First-principles data

Si: silicon with 3 B added and 4 Si removed, in charge state −2, structure b1d139
functional: r²SCAN
total energy change from the initial state: -2.80 eV